{"formula": "gas-phase DEA reaction SiCl3I + e⁻ → SiCl2I⁻ + Cl", "xc": "PBE0-D3(BJ)//ωB97X-D3(BJ)", "remark": "not checked against measurements", "E_th (thermochemical, 0 K) [eV]": 1.48}